First-principles data

LuAuTe2 (space group P-421m) / HSE06 / calculated E_gap 0.9 eV